dried amorphous SiO2 with 1.4 × 10¹⁴ free OH/cm² and strained, exposed surface Si, AsH3 adsorbed, 10 Pa gas pressure, 1.45 nm² cell by transition-state theory on rev-vdW-DF2//r2SCAN+rVV10 (remark: not checked against measurements; one patch of a glass that a learned potential made; the slab has a lower form) → log10 of the equilibrium fractional coverage by the intact molecule, ignoring reactions (250 °C) -8.5
amorphous Si3N4 with 4.3×10¹⁴ cm⁻² NH2 and 4.3×10¹⁴ cm⁻² NH, tetrakis(dimethylamido)hafnium adsorbed on a full inhibitor layer of trichloro(propyl)silane (bound by Si(nPr)Cl3 + H* → SiC3H7Cl2* + HCl; 2.6 per nm²), less one molecule per cell,, 10 Pa gas pressure, 1.16 nm² cell by transition-state theory on optB88-vdW//r2SCAN+rVV10 (remark: not checked against measurements; a better pose may have been missed; one patch of a glass that a learned potential made; the slab has a lower form; with estimated vibrations) → log10 of the equilibrium fractional coverage by the intact molecule, ignoring reactions (250 °C) -7.8
clean Ru(0001) surface, butyl(dimethylamino)dimethylsilane adsorbed, 10 Pa gas pressure, 1.01 nm² cell by transition-state theory on r2SCAN+rVV10 (remark: crowded by its periodic images) → log10 of the equilibrium fractional coverage by the intact molecule, ignoring reactions (250 °C) 0.0
clean W(110) surface, MoOF4 adsorbed on a full inhibitor layer of aniline (bound by aniline → C6H6N* + ½ H2; 2.0 per nm²), 10 Pa gas pressure, 1.48 nm² cell by transition-state theory on optB88-vdW//r2SCAN+rVV10 (remark: not checked against measurements; with estimated vibrations) → log10 of the equilibrium fractional coverage by the intact molecule, ignoring reactions (400 °C) 0.0
clean TiN(100), bis(tert-butylimido)bis(dimethylamido)molybdenum adsorbed on a full inhibitor layer of acetylacetone (enol) (bound by Hacac → C5H7O2* + ½ H2; 3.4 per nm²), less one molecule per cell,, 10 Pa gas pressure, 1.78 nm² cell by transition-state theory on rev-vdW-DF2//r2SCAN+rVV10 (remark: not checked against measurements; with estimated vibrations) → log10 of the equilibrium fractional coverage by the intact molecule, ignoring reactions (250 °C) -11.3
a-Al2O3 slab with 7.2 surface OH per nm², MoO2Cl2 adsorbed on a full inhibitor layer of butyltrihydroxysilane (bound by Si(nBu)(OH)3 + OH* → SiC4H11O3* + H2O; 3.6 per nm²), less one molecule per cell,, 10 Pa gas pressure, 1.11 nm² cell by transition-state theory on ωB97M-V//r2SCAN+rVV10 (remark: not checked against measurements; one patch of a glass that a learned potential made; the reference layer relaxed to a lower form; the slab has a lower form; with estimated vibrations) → log10 of the equilibrium fractional coverage by the intact molecule, ignoring reactions (400 °C) -7.2